Computed values

HISS gives a Si vacancy near the interface of SiO2 on Si0.75Ge0.25(001) strained to Si (2.0 Å into the Si0.75Ge0.25 from interface 2, at a site bonded to 4 Si) (remark: one site in one model; the defect moves or rebonds away from this site; includes a wider rearrangement of the stack; not converged with the cell's size; the same calculation in HSE06 missed its lab check) an effective correlation energy U (negative for negative-U behavior), charge state -1 of -0.01 eV.